DFT results

r²SCAN+rVV10 gives Ca₄Hf₃O₁₀ in the Ruddlesden-Popper structure ((001) film at +2% biaxial strain, space group P21/c) (remark: not checked against measurements; the Ruddlesden-Popper cell can't hold tilts that may lower it) a deformation energy vs. the unstressed lattice of 207.1 meV per formula unit and an average in-plane stress (tensile positive) of 6.0 GPa.

r²SCAN+rVV10//rev-vdW-DF2 gives the reaction HCOOH* → HCOO* + H* on Ru(0001) precovered with 5.9 CO per nm² (1.02 nm² cell) (remark: not checked against measurements) a surface reaction energy ΔE, each adsorbate in its own cell of -1.02 eV.

HSE06 on r²SCAN geometries gives a Zn atom (bonded to 4 O; 3.62 Å from the defect) at an O vacancy with one H 4.0 Å away (charge -1; as H on metal; the missing O was bonded to 4 Zn; the metals nearest to the vacant site are In at 1.9 Å, Zn at 2.0 Å, Zn at 2.0 Å, Zn at 2.0 Å and In at 3.2 Å) in amorphous In-Zn oxide (In:Zn = 1:5) (remark: such values missed their lab check; a learned potential made the glass; it may ionize in a larger cell; metals trap two of the electrons, and in HSE06 such forms are almost never as stable as charge +1) a ⁶⁷Zn quadrupole coupling constant (C_Q) of -11.5 MHz.

r2SCAN meta-GGA gives an O atom (bonded to 1 Ga and 2 Zn; 3.26 Å from the defect) at an O vacancy holding two H (charge 0; as two H on metals; the missing O was bonded to 4 Zn; nearest metals Zn at 1.8 Å, Zn at 2.1 Å, Zn at 2.4 Å, Zn at 2.8 Å and Ga at 3.4 Å) in amorphous InGaZnO_x (In/Ga/Zn molar ratio 1/3/6) (remark: not checked against measurements; a learned potential made the glass; with the core hole its sign may differ) an initial-state O 1s core-level shift (CLS) from the mean O binding energy in the defect-free film of 0.09 eV and an initial-state O 1s core-level binding energy shift relative to the same atom in the defect-free structure of -0.08 eV.

r²SCAN on r²SCAN+rVV10 geometries predicts that a polar o-phase (Pca21) Hf₀.₅Zr₀.₅O₂ (100) film with 6 layers of metal ions and vacuum on both sides (polar axis c, Hf and Zr in alternate planes, 1×2 cell, bare, doped with 1 Mg for Hf and 1 O vacancy per 51 Å² cell, dopants in the middle layers) (remark: not checked against measurements; the doped film is only metastable; includes a rearrangement of a face) has a solution energy of Mg taking up rock-salt MgO and giving off monoclinic HfO₂ of 1.453 eV per Mg.

HSE06-D3(BJ)//r²SCAN+rVV10 predicts that the etch step *GaCl + HCl(g) → *GaCl-Cl + H (on 1 As), where Cl is shared with In (HCl splitting its H-Cl bond; once the site has reacted with 1 HCl) on bare In₀.₅Ga₀.₅As(110) slab (1.46 nm² cell) (remark: not checked against measurements; a barrierless path may exist; the alloy is an ordered stand-in; the molecule first splits at other atoms) has a kinetic barrier relative to an intermediate state of 0.56 eV, a transition-state energy relative to the separated reactants of -0.38 eV and a back-reaction barrier from an intermediate of 0.51 eV.

HSE06 hybrid DFT predicts that palladium on the silicon site in zinc-blende Si₀.₅Ge₀.₅ (an ordered alloy, charge -1, spin 1/2, about C1 symmetry, nucleus: Ge with 4 Si at 2.40 Å, 5.96 Å from the atom with the most spin) (remark: not the lowest state that a search found; the ground state is unsure; sensitive to the k-mesh; the isotropic part lacks core polarization) has a ⁷³Ge Fermi contact hyperfine interaction of -14.8 MHz and a ⁷³Ge dipolar hyperfine constant T (A∥ = a_iso + 2T) of -1.52 MHz.

PBEsol ΔSCF on r²SCAN+rVV10 geometries predicts that an N atom (in C6H19N3OTa; bonded to 2 C and Ta; accepting an H bond from O; one of 2 alike) of the adsorbed product of the step O-Ta(NMe2)4* + H2O → O-Ta(NMe2)3(OH)* + HNMe2 (earlier: Ta(NMe2)5 binds at O-H and loses NMe2 as HNMe2) on (0001)-oriented hexagonal La₂O₃ with a hydroxylated surface carrying 10.0 OH sites per nm² (coverage 0.83 per nm²) (remark: its lab check passed, but had no case like this; one of several forms of this termination; the surface is metastable, as it has a lower form; the product may have lower forms; a little less sure, as it converged slowly) has a N 1s BE (vs. E_vac of the adsorbate-free surface, one-point calibration to experiment) of 401.53 eV.